Computed values

compound	symmetry	method	remark	ΔH_mix relative to BaMgGa₄ (P6/mmm) and BaMgIn₄ (P6/mmm) [meV atom⁻¹]
BaMgIn3Ga	P3m1	LDA	doubtful: it includes the strain energy of another functional's geometry	20.73